First-principles data

At the DFT-r2SCAN level, a C–S defect pair (C_Si–S_O) in alpha-quartz SiO2 (remark: C_Si–S_O can rearrange into a lower defect; the host may rearrange around C_Si–S_O(+2)) shows a (+2/+1) thermodynamic transition level above the valence band edge of 0.41 eV.
At the r2SCAN+rVV10 with HSE06 band edges level, Hg vacancy in Hg2ZnTe3 (Cc) (site 4a at 0 0.08 0) (remark: further charges may be stable) shows a (0/-2) thermodynamic transition level above the valence band edge of 0.10 eV and a (0/-2) thermodynamic transition level below the conduction band edge of 0.56 eV.